1. BaYbAgS3 (space group C2/m): r2SCAN mean Ag Bader volume 20.6 Å³, mean Ba Bader volume 25.9 Å³, mean Yb Bader volume 14.9 Å³, mean S Bader volume 28.2 Å³
2. FeV4S8 (space group P63/mmc): r2SCAN mean Fe Bader volume 10.4 Å³, mean V Bader volume 9.1 Å³, mean S Bader volume 21.1 Å³
3. Sr2CaO3 (space group Fddd): r2SCAN mean Sr Bader volume 16.6 Å³, mean Ca Bader volume 12.3 Å³, mean O Bader volume 16.9 Å³
4. NiRhCu3 (space group Cc): r2SCAN mean Ni Bader volume 11.1 Å³, mean Rh Bader volume 14.8 Å³, mean Cu Bader volume 11.1 Å³
5. Sc2Rh2Zn15 (space group R-3m): r2SCAN mean Sc Bader volume 12.6 Å³, mean Rh Bader volume 18.5 Å³, mean Zn Bader volume 14.7 Å³
6. Ca2RhCu (space group Amm2): r2SCAN mean Ca Bader volume 15.3 Å³, mean Rh Bader volume 34.0 Å³, mean Cu Bader volume 26.4 Å³
7. BaAgIrF6 (space group P312): r2SCAN mean Ag Bader volume 20.8 Å³, mean Ba Bader volume 27.1 Å³, mean Ir Bader volume 14.2 Å³, mean F Bader volume 15.7 Å³
8. BaSr2Al (space group P4/mmm): r2SCAN mean Ba Bader volume 65.6 Å³, mean Sr Bader volume 30.1 Å³, mean Al Bader volume 54.7 Å³
9. RhPt2Zn (space group P4/mmm): r2SCAN mean Rh Bader volume 14.5 Å³, mean Pt Bader volume 16.6 Å³, mean Zn Bader volume 9.8 Å³
10. Ru2AuZn9 (space group P4/mmm): r2SCAN mean Ru Bader volume 17.3 Å³, mean Au Bader volume 20.6 Å³, mean Zn Bader volume 12.4 Å³
11. Mg5Sn6 (space group C2/m): r2SCAN mean Mg Bader volume 7.7 Å³, mean Sn Bader volume 39.5 Å³
12. Mg2TeSe (space group R-3m): r2SCAN mean Mg Bader volume 6.5 Å³, mean Te Bader volume 43.0 Å³, mean Se Bader volume 37.5 Å³